Formula, Space group, Method, Result
Na3USn2S6, #12, DFT-r2SCAN, absolute local spin moment on U including SOC 1.12 Bohr magnetons
Fe2Pt2Cu3, C2/m, r²SCAN + spin-orbit coupling, magnetic anisotropy energy density 1.99 MJ/m³; magnetocrystalline anisotropy (MCA) 0.56 meV per magnetic atom; μ₀H_K 5.7 T; κ (magnetic hardness) 1.79; upper bound on (BH)_max 154 kJ/m³; spin-only saturation magnetization μ₀M_s 0.88 T
RbKCoCl4, #11, r²SCAN+U+rVV10, mean atomic volume 28.6 Å³/atom
Sc4GeC2Bi, #187, DFT-r2SCAN, 3d-projected electron count per Sc site in the occupied bands 1.7; 4s-projected electron count per Ge site in the occupied bands 1.6; occupied Ge 4s band centre relative to EF -8.06 eV; 4p-projected electron count per Ge site in the occupied bands 3.0; occupied Ge 4p band centre relative to EF -2.04 eV; 2p-projected electron count per C site in the occupied bands 3.5